[HSE06 on r2SCAN geometries] amorphous InGaZnO4 quenched at 3 K/ps, O atom (bonded to 1 In, 1 Ga and 2 Zn; to 1 Ga and 2 Zn without the defect; 3.91 Å from the defect) at interstitial H (charge -1; as H on metal; nearest metals Zn at 1.7 Å, Ga at 1.8 Å, Ga at 3.0 Å, Zn at 3.3 Å and Ga at 3.3 Å) (remark: such values missed their lab check; a learned potential made the glass; usually not the lowest form at this charge; includes a lasting rearrangement of the glass): ¹⁷O quadrupole coupling C_Q (eQV_zz/h) = 3.02 MHz